## GeAs (P-3m1)
r2SCAN+D4 results
elastic shear modulus: 23 GPa
Young modulus: 56 GPa